DFT results

formula & symmetry & case & method & E$_{vac}$ − E$_F$ [eV] \\
\hline
orthorhombic Ag$_5$PtLa$_6$ & #65 & (001) facet, terminated by 3 Ag over 3 La & DFT-r2SCAN & 3.90 \\